1. MoO2(C2H5)Br* + H* -> MoO2Br* + C2H6* on Mo (110): r²SCAN+rVV10//rev-vdW-DF2 (remark: the same calculation in rev-vdW-DF2 missed its lab check; the saddle is only one stage's, and another may be higher; DFT didn't follow the whole path) transition-state energy relative to the separately adsorbed reactants 1.53 eV
2. the reaction Zn(C2H5)* + H* → Zn* + C2H6* on Rh(111): RPBE//rev-vdW-DF2 (remark: a lower path, on which other bonds change too, may exist) transition-state energy relative to the separately adsorbed reactants 1.38 eV
3. the reaction Ru(CH3)F4* + H* → RuF4* + CH4* on Ru(0001): rev-vdW-DF2 (remark: this method missed its lab check) transition-state energy relative to the separately adsorbed reactants 1.38 eV
4. CH3C(O)CHC(O)CH3(a) + O(a) → CH3C(O)CHC(CH2)O(a) + OH(a) on the Cu(111) slab, acac: acetylacetonate: RPBE//rev-vdW-DF2 (remark: a lower minimum lies just before the saddle) transition-state energy relative to the separately adsorbed reactants 0.71 eV
5. the reaction CH3N(CH2)CH2CH(CH3)O* + O* → CH3N(CH)CH2CH(CH3)O* + OH* on Ni(111): r²SCAN+rVV10//rev-vdW-DF2 (remark: the same calculation in rev-vdW-DF2 missed its lab check) transition-state energy relative to the separately adsorbed reactants 1.07 eV
6. reaction Ir(MeCp)(chd)* + H* → Ir(chd)* + MeCpH* on Ir(111), MeCpH: 1-methylcyclopentadiene, chd: 1,3-cyclohexadiene: rev-vdW-DF2 (remark: this method missed its lab check; only an estimate, as no saddle converged) transition-state energy relative to the separately adsorbed reactants 0.98 eV
7. CH3C(C)CH2* + O* -> CH3C(C)CH* + OH* on W (110): rev-vdW-DF2 (remark: this method missed its lab check) transition-state energy relative to the separately adsorbed reactants 1.25 eV
8. reaction MoO2Cl2* + H* → MoO2Cl* + HCl* on Si-terminated tetragonal MoSi2(112) precovered with 7.3 H per nm², A = 1.24 nm²: r²SCAN+rVV10//rev-vdW-DF2 (remark: the same calculation in rev-vdW-DF2 missed its lab check on clean surfaces' barriers; the surface itself rearranges; the layer rearranges into a higher form than its reference, and a lower one may exist; an adsorbed state may be short-lived; it may split as it lands; the barrier may be far too high, as the path may not begin at the reactant's lowest pose) transition-state energy relative to the separately adsorbed reactants 2.64 eV